DFT results

| Formula | Symmetry | System | Functional | Result | experiment |
|---|---|---|---|---|---|
| Ruddlesden–Popper Sr3Ti2O7 | I4/mmm | - | HSE06 hybrid DFT | lattice constant a 3.893 Å; lattice constant c 20.28 Å | a = 3.899, c = 20.308 Å (Ruddlesden-Popper n=2) |
| La2Pd4AuSb3 | C222 | Bi incorporated on the Sb sublattice (BiSb) (4-fold site), substitution level 1/9 | r2SCAN meta-GGA | lattice constant a 6.483 Å; lattice constant b 6.539 Å; lattice constant c 10.62 Å; mean distance from the doped site to its 4 nearest neighbours 2.764 Å; change in volume per atom 0.623 % | - |
| PtSi4P4 | P1 | As incorporated on the P sublattice (AsP) (site 3 of 4), with 12.5% arsenic | r2SCAN meta-GGA | lattice constant a 5.117 Å; lattice constant b 5.986 Å; lattice constant c 6.171 Å; mean distance from the doped site to its 4 nearest neighbours 2.422 Å; change in volume per atom 1.577 % | - |
| Rb2NaInI4 | P2/m | Te substituting for I (next to 2 In, 1 Na and 3 Rb), 1 in 16 | HSE06 hybrid DFT | lattice constant a 8.707 Å; lattice constant b 5.007 Å; lattice constant c 8.673 Å; mean distance from the doped site to its 6 nearest neighbours 3.444 Å; change in volume per atom -1.437 % | - |
| Li2Tl | Cmcm | Cd substituting for Tl, 1 in 12 | r2SCAN meta-GGA | lattice constant a 4.681 Å; lattice constant b 10.21 Å; lattice constant c 4.739 Å; mean distance from the doped site to its 14 nearest neighbours 3.109 Å; change in volume per atom -0.302 % | - |
| Ga3N2P | Imm2 | - | HSE06 hybrid DFT | lattice constant a 3.398 Å; lattice constant b 10.25 Å; lattice constant c 4.796 Å; density 5.331 g/cm³; mean distance to the nearest neighbour 2.019 Å; shortest distance between two atoms 1.964 Å | - |
| Ba3BiO | Pm-3m | - | r2SCAN meta-GGA | lattice constant a 5.447 Å | - |
| CdHg7S4Se4 | Pm | - | r2SCAN meta-GGA | lattice constant a 7.413 Å; lattice constant b 4.277 Å; lattice constant c 14.18 Å | - |
| Hf4ZrS8Te2 | P3m1 | As incorporated on the S sublattice (AsS) (site 2 of 8), substitution level 1/24 | r2SCAN+D3(BJ) | lattice constant a 3.699 Å; lattice constant c 30.27 Å; mean distance from the doped site to its 3 nearest neighbours 2.652 Å; change in volume per atom -0.250 % | - |
| Ti2SnN | P6_3/mmc | As incorporated on the Sn sublattice (AsSn), substitution level 1/8 | r2SCAN meta-GGA | lattice constant a 3.155 Å; lattice constant c 13.26 Å; mean distance from the doped site to its 12 nearest neighbours 3.003 Å; change in volume per atom -1.248 % | - |
| Mg2YAg | Cmcm | - | r2SCAN meta-GGA | lattice constant a 4.469 Å; lattice constant b 10.36 Å; lattice constant c 8.058 Å | - |
| BaSnCuSe3 | P2_1/m | - | r2SCAN meta-GGA | lattice constant a 8.910 Å; lattice constant b 4.192 Å; lattice constant c 9.076 Å; density 5.666 g/cm³; mean distance to the nearest neighbour 2.716 Å; β of the conventional cell 105.8 ° | - |
| Ta4Mo3Ir | Pmmm | - | r2SCAN meta-GGA | lattice constant a 3.226 Å; lattice constant b 4.527 Å; lattice constant c 9.028 Å; density 15.16 g/cm³; mean distance to the nearest neighbour 2.756 Å; mean distance from Mo to its 8 nearest neighbours 2.775 Å | - |
| Ca2MnNi3As4 | C222 | Zr incorporated on the Ca sublattice (ZrCa), substitution level 1/6 | r2SCAN meta-GGA | lattice constant a 5.850 Å; lattice constant b 5.841 Å; lattice constant c 9.737 Å; mean distance from the doped site to its 16 nearest neighbours 3.130 Å; change in volume per atom -1.300 % | - |
| 2H-tungsten diselenide | - | Rh incorporated on the W sublattice (RhW), with 12.5% rhodium | r2SCAN+D3(BJ) | lattice constant a 3.301 Å; lattice constant c 13.04 Å; mean distance from the doped site to its 6 nearest neighbours 2.558 Å; change in volume per atom 0.505 % | - |
| zinc-blende indium nitride | - | Zr incorporated on the In sublattice (ZrIn), with 3.7% zirconium | r2SCAN meta-GGA | lattice constant a 5.004 Å; mean distance from the doped site to its 4 nearest neighbours 2.088 Å; change in volume per atom 0.286 % | - |